Computed values

r²SCAN run on CsAuMgTe2 (space group Cmme, orthorhombic) (remark: without LO-TO splitting) finished: maximum zone-center phonon frequency (no LO-TO splitting) = 285 cm⁻¹
SevenNet-l3i5 (machine-learned potential) run on Sn4SSeTe2 (space group R3m, rhombohedral), at 3 GPa (remark: without LO-TO splitting) finished: maximum zone-center phonon frequency (no LO-TO splitting) = 186 cm⁻¹
rVV10 run on 1T-TaSe2 (space group P-3m1), +1% uniaxial strain along [1-100] (remark: without LO-TO splitting) finished: maximum zone-center phonon frequency (no LO-TO splitting) = 249 cm⁻¹
GGA-PBEsol run on CaZrPbO5 (space group P-1, triclinic), +2.4% uniaxial strain along [100] (remark: without LO-TO splitting) finished: maximum zone-center phonon frequency (no LO-TO splitting) = 680 cm⁻¹